formula, symmetry, method, remark, result
Sr2MgP2, Cmc21, r²SCAN, -, hole mass (harmonic mean over directions) 0.647 m_e; highest zone-centre vibration of the computed cell 324.6 cm⁻¹
monoclinic AlInSi2O7, C2, r2SCAN+D4, doubtful, hole mass (harmonic mean over directions) 2.280 m_e